DFT results

| Crystal | Space group | Case | Functional | Remark | Static dielectric constant ε_0 |
|---|---|---|---|---|---|
| BaOSeZn | No. 63 | - | PBEsol | - | 20.9 |
| ScO2 | C2/m | - | r²SCAN | - | 12.6 |
| AlH6K2Li | No. 225 | +1.6% equibiaxial strain in (001) | r²SCAN | - | 9.6 |
| ordered Mg0.25Cd0.5Hg0.25S | No. 6 | under uniaxial strain of +1.2% in the [001] direction | PBEsol | doubtful | 10.5 |
| ordered Zn2AsI0.5Br0.5 | No. 82 | - | r²SCAN | - | 15.7 |
| CsFH | No. 12 | pressure: 3 GPa | PBEsol | - | 6.1 |
| NaLiSn2F6 | R3 | - | PBEsol | - | 8.9 |
| Ag3AlGa2O6 | No. 12 | - | r²SCAN | - | 10.4 |
| ordered Sr0.5Ca0.5O | No. 141 | [110] axis strained by +3%, remaining dimensions unchanged | r²SCAN | - | 26.6 |
| ordered Mg0.2Zn0.8Te0.4Se0.6 | No. 8 | - | PBEsol | doubtful | 10.3 |
| CaF6Ni | No. 148 | [1-100] axis strained by +4.5%, remaining dimensions unchanged | r²SCAN | - | 5.6 |
| MgSe4Sr | No. 23 | - | r2SCAN+D3(BJ)-ATM | - | 11.6 |
| HfLu2O5 | No. 15 | - | PBEsol | - | 18.1 |
| Ca4OS3 | No. 31 | - | r²SCAN | - | 7.7 |
| CuRbS | No. 139 | relaxed from I4/mmm | PBEsol | - | 6.4 |
| ordered In0.5Ga0.5P | No. 65 | pressure: 3 GPa | N12 | - | 11.0 |
| FrInS2 | No. 15 | - | r²SCAN | - | 8.7 |
| BCu2GaTe4 | No. 82 | under uniaxial strain of +0.5% in the [100] direction | r²SCAN | doubtful | 12.6 |
| RbKCaSnO4 | P2/m | +3% biaxial strain in the (001) plane | r²SCAN | - | 12.6 |
| ordered Ba0.5Ca0.5WO4 | No. 82 | - | r²SCAN | - | 10.8 |
| O8ScV2Y | No. 82 | +1.5% equibiaxial strain in (001) | PBEsol | - | 24.6 |
| MgCd2Zn2Te5 | Imm2 | - | r²SCAN | - | 10.0 |
| AuCuRb2Se2 | No. 12 | under uniaxial strain of +1% in the [001] direction | PBEsol | - | 8.6 |
| BeCd2MgS4 | No. 6 | - | r2SCAN+D4 | - | 8.4 |
| CCdN2 | No. 166 | under uniaxial strain of -1.5% in the [11-20] direction | PBEsol | - | 12.0 |
| CuInS4Si | No. 82 | -1% equibiaxial strain in (001) | PBEsol | - | 10.0 |
| CdLi2SnTe4 | No. 82 | - | PBEsol | doubtful | 10.3 |
| Cu2ZnSiS4 | Pc | +2.4% biaxial strain in the (100) plane, other dimensions held | r²SCAN | - | 9.2 |
| ordered MgS0.4Se0.2Te0.4 | No. 8 | - | r²SCAN | - | 7.1 |
| ordered Mg0.4Cd0.2Zn0.4S | No. 119 | +3% equibiaxial strain in (001), other strain components zero | PBEsol | - | 8.9 |
| Ag2BGaSSe3 | No. 1 | +2% equibiaxial strain in (001) | r2SCAN+D3(BJ)-ATM | - | 10.7 |
| ordered MgGeP0.5Sb1.5 | No. 5 | - | r2SCAN+D3(BJ) | doubtful | 14.0 |